Within DFT-LDA, ZnLiCl<sub>3</sub> (Cmc2<sub>1</sub>) is found to have a computed electronic band gap of 3.86 eV. NiPd2Zn (Fm-3m) (on the lattice of NiAu2Zn) was studied in hybrid DFT (HSE06), where its DOS near E<sub>F</sub> (about ±0.2 eV) equals 0.621 states/eV per atom, its spin polarisation in the vicinity of the Fermi level equals -79.72 % and its maximum spin magnetic moment on a single atom equals 1.139 μB. Ti<sub>2</sub>Hf<sub>2</sub>O (P4/mmm) (with the lattice vectors of Hf<sub>2</sub>Zr<sub>2</sub>O) was studied in DFT (r2SCAN), where its average nearest-neighbor distance equals 2.439 Å and its Ti-site bond length averaged over the 2 nearest neighbours equals 2.279 Å. Within PBEsol+DMFT, NiPtIr<sub>2</sub> (I-4m2) (under biaxial strain of +1.5% in the (001) plane, other dimensions fixed) is found to have a computed electronic band gap of 0.00 eV.